compound	symmetry	theory	result
BaCl$_{2}$·2H$_{2}$O	P2$_{1}$/c	r²SCAN	mean on-site force constant Φ$_{ii}$ of Ba 80 N/m; mean on-site force constant Φ$_{ii}$ of O 546 N/m; mean on-site force constant Φ$_{ii}$ of H 265 N/m; mean on-site force constant Φ$_{ii}$ of Cl 42 N/m
GeSi2As4	I-42m	r²SCAN	mean on-site force constant Φ$_{ii}$ of Ge 178 N/m; mean on-site force constant Φ$_{ii}$ of Si 188 N/m; mean on-site force constant Φ$_{ii}$ of As 150 N/m
nickel platinum silicide (Ni$_{2}$PtSi$_{4}$)	R$\bar{3}$m	r²SCAN	mean on-site force constant Φ$_{ii}$ of Ni 219 N/m; mean on-site force constant Φ$_{ii}$ of Pt 153 N/m; mean on-site force constant Φ$_{ii}$ of Si 156 N/m
C$_{4}$H$_{6}$CuO$_{6}$	P2$_{1}$/c	r2SCAN+rVV10	mean on-site force constant Φ$_{ii}$ of Cu 254 N/m; mean on-site force constant Φ$_{ii}$ of H 219 N/m; mean on-site force constant Φ$_{ii}$ of C 841 N/m; mean on-site force constant Φ$_{ii}$ of O 447 N/m
iron indium plutonium oxide (FeIn$_{2}$PuO$_{8}$)	Cmmm	r2SCAN+U	mean on-site force constant Φ$_{ii}$ of Fe 200 N/m; mean on-site force constant Φ$_{ii}$ of In 254 N/m; mean on-site force constant Φ$_{ii}$ of Pu 749 N/m; mean on-site force constant Φ$_{ii}$ of O 176 N/m
Ca-Pd-In compound CaPdIn$_{2}$	Cmcm	r²SCAN	mean on-site force constant Φ$_{ii}$ of Ca 56 N/m; mean on-site force constant Φ$_{ii}$ of Pd 89 N/m; mean on-site force constant Φ$_{ii}$ of In 84 N/m
Ba6PdSe5	C2/m	r2SCAN+rVV10	mean on-site force constant Φ$_{ii}$ of Ba 64 N/m; mean on-site force constant Φ$_{ii}$ of Pd 28 N/m; mean on-site force constant Φ$_{ii}$ of Se 59 N/m
KNiP3O9	R3	r2SCAN+U	mean on-site force constant Φ$_{ii}$ of K 37 N/m; mean on-site force constant Φ$_{ii}$ of Ni 203 N/m; mean on-site force constant Φ$_{ii}$ of P 1036 N/m; mean on-site force constant Φ$_{ii}$ of O 390 N/m
Li2 O4 Si1 Zn1	Pmn2$_{1}$	r²SCAN	mean on-site force constant Φ$_{ii}$ of Li 84 N/m; mean on-site force constant Φ$_{ii}$ of Zn 185 N/m; mean on-site force constant Φ$_{ii}$ of Si 726 N/m; mean on-site force constant Φ$_{ii}$ of O 290 N/m
La2 S1 Se1 Te4	Amm2	r2SCAN+rVV10	mean on-site force constant Φ$_{ii}$ of La 98 N/m; mean on-site force constant Φ$_{ii}$ of Te 81 N/m; mean on-site force constant Φ$_{ii}$ of Se 91 N/m; mean on-site force constant Φ$_{ii}$ of S 69 N/m
BaGd2Se4	Pnma	r2SCAN+rVV10	mean on-site force constant Φ$_{ii}$ of Ba 67 N/m; mean on-site force constant Φ$_{ii}$ of Gd 118 N/m; mean on-site force constant Φ$_{ii}$ of Se 88 N/m
(H3O)BF4	P-1	r2SCAN+rVV10	mean on-site force constant Φ$_{ii}$ of H 239 N/m; mean on-site force constant Φ$_{ii}$ of B 596 N/m; mean on-site force constant Φ$_{ii}$ of O 759 N/m; mean on-site force constant Φ$_{ii}$ of F 226 N/m
cesium zirconium oxide (Cs$_{2}$ZrO$_{3}$)	Cmcm	r²SCAN	mean on-site force constant Φ$_{ii}$ of Cs 42 N/m; mean on-site force constant Φ$_{ii}$ of Zr 448 N/m; mean on-site force constant Φ$_{ii}$ of O 155 N/m
barium magnesium arsenide (Ba$_{3}$Mg$_{2}$As$_{4}$)	C2/m	r2SCAN+rVV10	mean on-site force constant Φ$_{ii}$ of Ba 62 N/m; mean on-site force constant Φ$_{ii}$ of Mg 82 N/m; mean on-site force constant Φ$_{ii}$ of As 87 N/m
As2 H3 Li1 O7	C2/m	r²SCAN	mean on-site force constant Φ$_{ii}$ of Li 60 N/m; mean on-site force constant Φ$_{ii}$ of H 239 N/m; mean on-site force constant Φ$_{ii}$ of As 708 N/m; mean on-site force constant Φ$_{ii}$ of O 351 N/m
Y-Ru-Al compound Y$_{2}$Ru$_{2}$Al	Immm	r²SCAN	mean on-site force constant Φ$_{ii}$ of Y 95 N/m; mean on-site force constant Φ$_{ii}$ of Ru 92 N/m; mean on-site force constant Φ$_{ii}$ of Al 113 N/m